Simulation summary

- single tantalum adatom at an A-type step, with its square microfacet, on Os(0001): r2SCAN+rVV10 nearest-neighbor Os distance at the step foot 2.52 angstrom, Bader atomic charge at the step foot 1.15 e, absolute Hirshfeld spin moment at the foot of the step 0.00 μ_B